According to DFT (r2SCAN), Na2InScSeS3 [Pm, monoclinic] has a hole mass (harmonic mean over directions) of 0.574 m_e.

At the r2SCAN+D3(BJ) level, In2GaAlSb4 [Cm, monoclinic] shows a hole mass (harmonic mean over directions) of 0.069 m_e.

According to r2SCAN+D3(BJ), Ca3Sb2S4Te2 [R-3m, rhombohedral] has a hole mass (harmonic mean over directions) of 0.846 m_e.

At the PBEsol+U level, Mg3HgO4 [P3m1, trigonal] (remark: doubtful: the gap is so narrow that the bands may be inverted) shows a hole mass (harmonic mean over directions) of 0.582 m_e.

According to rSCAN, KSrP [F-43m] (remark: doubtful) has a hole mass (harmonic mean over directions) of 1.447 m_e.

At the DFT-PBEsol level, ScSeCl [F-43m, cubic] shows a hole mass (harmonic mean over directions) of 0.535 m_e, an elastic constant C11 of 168.2 GPa, an elastic constant C12 of 24.04 GPa, an elastic constant C44 of -0.24 GPa and a median energy of the optical transitions of 3.742 eV.

At the DFT (r2SCAN) level, GaAl3P3Sb [Pmm2, orthorhombic] (remark: doubtful) shows a hole mass (harmonic mean over directions) of 0.369 m_e.

At the rVV10 level, Tl3InF4 [I4mm, tetragonal] shows a hole mass (harmonic mean over directions) of 2.324 m_e and a highest zone-centre vibration of the computed cell of 256.6 cm⁻¹.

According to DFT (r2SCAN), NaPbIrH6 [P3m1] has a hole mass (harmonic mean over directions) of 1.382 m_e.

According to rVV10, Al2S2Se [C2/m] has a hole mass (harmonic mean over directions) of 0.630 m_e, a shear modulus (Hill average) of 18.50 GPa, a Young's modulus (Hill average) of 46.48 GPa and a Poisson's ratio (Hill average) of 0.256.

At the BEEF-vdW level, Ba2Nb2O7 [C2/m, monoclinic] (remark: doubtful) shows a hole mass (harmonic mean over directions) of 3.133 m_e.

According to rev-vdW-DF2, SnPb2ZnSeTe3 [Pm, monoclinic] has a hole mass (harmonic mean over directions) of 0.172 m_e.

At the MN15-L level, AgAuS [P2_1/m, monoclinic] shows a hole mass (harmonic mean over directions) of 0.165 m_e.

At the r2SCAN+D3(BJ)-ATM level, Ta2S5 [C2/c, monoclinic] shows a hole mass (harmonic mean over directions) of 0.405 m_e.

According to DFT (r2SCAN), Ba4LiAg3P4 [Imm2] has a hole mass (harmonic mean over directions) of 0.185 m_e, a highest zone-centre vibration of the computed cell of 366.1 cm⁻¹ and an energy of mixing from BaAgP and BaLiP in the P63/mmc structure of -0.233 meV/atom.

According to optB88-vdW, ScBi3Se2Te4 [Pm] has a hole mass (harmonic mean over directions) of 1.006 m_e.

According to DFT (r2SCAN), BaSr3Sb2O [I4mm, tetragonal] has a hole mass (harmonic mean over directions) of 0.298 m_e.

According to DFT (r2SCAN), Cs2TiSe3 [Cmcm] (remark: doubtful) has a hole mass (harmonic mean over directions) of 0.557 m_e.

According to DFT (r2SCAN), SrSiAs2 [I-42d, tetragonal] has a hole mass (harmonic mean over directions) of 0.303 m_e.

According to DFT (LDA), Mg2SiGeO6 [C2/m, monoclinic] (remark: doubtful) has a hole mass (harmonic mean over directions) of 2.752 m_e.

At the rMGGAC level, Al5As4Sb [I-4m2, tetragonal] (remark: doubtful) shows a hole mass (harmonic mean over directions) of 0.351 m_e.

At the r2SCAN+D3(BJ) level, Mg2V2I3Br5 [Cm, monoclinic] (remark: not the ground state) shows a hole mass (harmonic mean over directions) of 2.388 m_e, a highest zone-centre vibration of the computed cell of 272.0 cm⁻¹, a largest spin moment on one atom of 2.700 μB and an energy of mixing from MgVI4 and MgVBr4 in the P2/m structure of 7.856 meV/atom.

At the TM level, Y2InAlS6 [R3] shows a hole mass (harmonic mean over directions) of 0.533 m_e.

According to r2SCAN+rVV10, Cd2PtO4 [Pbam] has a hole mass (harmonic mean over directions) of 1.222 m_e.

According to DFT-PBEsol, MgPb2Se3 [P-3m1] (+2.4% biaxial strain in the (0001) plane, other dimensions held) has a hole mass (harmonic mean over directions) of 0.177 m_e, an energy relative to the unstrained cell of 10.86 meV/atom and a mean in-plane stress, positive in tension of 2.720 GPa.

According to HSE06+D3(BJ), TlInH2S2 [P-1] has a hole mass (harmonic mean over directions) of 1.763 m_e, a highest zone-centre vibration of the computed cell of 4300 cm⁻¹ and an energy of mixing from InHS and TlHS in the P-1 structure of -22.18 meV/atom.

At the DFT (LDA) level, Cs3Li3Sb2 [R-3m, rhombohedral] (remark: doubtful) shows a hole mass (harmonic mean over directions) of 1.309 m_e.

At the DFT (LDA) level, Mg2CdZnO4 [R3m, rhombohedral] shows a hole mass (harmonic mean over directions) of 1.123 m_e.

According to mTASK, BiGaO3 [Cm, monoclinic] has a hole mass (harmonic mean over directions) of 1.017 m_e.

At the DFT (r2SCAN) level, CsNaMg2As2 [P4mm, tetragonal] shows a hole mass (harmonic mean over directions) of 0.633 m_e.

According to rVV10, Sn2Pb3SeTe4 [R3m, rhombohedral] (remark: doubtful) has a hole mass (harmonic mean over directions) of 0.097 m_e.

At the DFT (r2SCAN) level, Cd3MgS2Te2 [R3m, rhombohedral] shows a hole mass (harmonic mean over directions) of 0.312 m_e.